First-principles data

- Si0.5Ge0.5(100)-(2×1), one H on each dimer atom, with 0.8 H nm⁻² subsequently substituted by F, A = 1.23 nm² per surface cell: r2SCAN+rVV10 (remark: from a provisional projection; one random arrangement of the alloy) mean ICOHP of the intact back bonds to Ge, Si before the modification (surface Si bonded to 1 F of the added atoms) -5.32 eV, mean ICOHP of the intact back bonds to Ge, Si after the modification (surface Si bonded to 1 F of the added atoms) -5.45 eV